DFT results

amorphous SiO2 with 4.1 OH/nm², reaction O-H* + GaCl3 → O-GaCl2* + HCl, at a gas pressure of 10 Pa, in a 1.45 nm² simulation cell / transition-state theory on ωB97M-V//r²SCAN+rVV10 (remark: r2SCAN+rVV10 missed its lab check on sticking probabilities; one patch of a glass that a learned potential made; the reference surface relaxed to a lower form; the slab has a lower form) / log10(k_rev/s⁻¹) at 250 °C: 11.4 / log10 of the probability of reaction per gas-surface collision at 250 °C: -1.2
amorphous Al2O3 with 7.2 OH/nm², reaction O-H* + Hf(MeCp)2Me(OMe) → O-Hf(MeCp)2(OMe)* + CH4 (Hf(MeCp)2Me(OMe) = methoxo(methyl)bis(methylcyclopentadienyl)hafnium), at a gas pressure of 10 Pa, in a 2.22 nm² simulation cell / transition-state theory on ωB97M-V//r²SCAN+rVV10 (remark: r2SCAN+rVV10 missed its lab check on sticking probabilities; one patch of a glass that a learned potential made; the slab has a lower form) / log10(k_rev/s⁻¹) at 250 °C: -9.2 / log10 of the probability of reaction per gas-surface collision at 250 °C: -2.3
bare TiN(100), reaction Mo(NMe2)4 → C8H23MoN4* + H* (by C-H scission, on the surface's metal atoms; Mo(NMe2)4 = tetrakis(dimethylamido)molybdenum) at a full inhibitor layer of bis(dimethylamino)dimethylsilane (bound by SiMe2(NMe2)2 → SiC4H12N* + C2H6N*; 1.1 per nm²), 1.78 nm² cell, gas at 10 Pa / transition-state theory on rev-vdW-DF2//r²SCAN+rVV10 (remark: not checked against measurements; its electronic state is in doubt; other bonds change too; with estimated vibrations) / log10(k_rev/s⁻¹) at 250 °C: 3.9
amorphous Si3N4 with 4.3 NH2 and 4.3 NH per nm², reaction N-H* + Hf(NEtMe)4 → N-Hf(NEtMe)3* + HNEtMe (Hf(NEtMe)4 = tetrakis(ethylmethylamido)hafnium) at a full inhibitor layer of acetic acid (bound by AcOH + NH2* → C2H3O2* + NH3; 4.3 per nm²), less one molecule per cell,, 1.16 nm² cell, gas at 10 Pa / transition-state theory on optB88-vdW//r²SCAN+rVV10 (remark: not checked against measurements; its edge-sharing tetrahedra may be unusually reactive; one patch of a glass that a learned potential made; the slab has a lower form; with estimated vibrations) / log10(k_rev/s⁻¹) at 250 °C: 12.6 / log10 of the probability of reaction per gas-surface collision at 250 °C: -7.9
bare W(110) surface, reaction HfCp(NMe2)3 → C11H22HfN3* + H* (by C-H scission; HfCp(NMe2)3 = (cyclopentadienyl)tris(dimethylamido)hafnium) at a full inhibitor layer of HCOOH (bound by HCOOH → CHO2* + ½ H2; 7.4 per nm²), less one molecule per cell,, at a gas pressure of 10 Pa, in a 1.48 nm² simulation cell / transition-state theory on optB88-vdW//r²SCAN+rVV10 (remark: not checked against measurements; a product has no bond to the surface, and might desorb; with estimated vibrations) / log10(k_rev/s⁻¹) at 250 °C: 11.1
Cu2O(100) with 5.6 bridging OH/nm² (model of native copper oxide), reaction C6H11O* + H2O → C6H12O + OH* at a full inhibitor layer of 3-hexyne (bound by hexyne + H* → C6H11*; 2.8 per nm²), at a gas pressure of 10 Pa, in a 1.43 nm² simulation cell / transition-state theory on r²SCAN+rVV10 (remark: this method missed its lab check on layers' densities and losses; the reference surface relaxed to a lower form) / log10(k_rev/s⁻¹) at 250 °C: 11.4 / log10 of the probability of reaction per gas-surface collision at 250 °C: -7.3
amorphous HfO2 with 6.7 OH/nm², reaction MoOF4 → MoOF3* + F*, at a gas pressure of 10 Pa, in a 1.19 nm² simulation cell / transition-state theory on r²SCAN+rVV10 (remark: this method missed its lab check on sticking probabilities; a higher saddle may lie on the way; one patch of a glass that a learned potential made; other bonds change too) / log10(k_rev/s⁻¹) at 250 °C: 5.7
bare Mo(110) surface, reaction HfCl4 → HfCl3* + Cl*, at a gas pressure of 10 Pa, in a 1.12 nm² simulation cell / transition-state theory on r²SCAN+rVV10 (remark: this method missed its lab check on sticking probabilities; an unconfirmed saddle; the product is barely a minimum; with estimated vibrations) / log10(k_rev/s⁻¹) at 250 °C: 12.7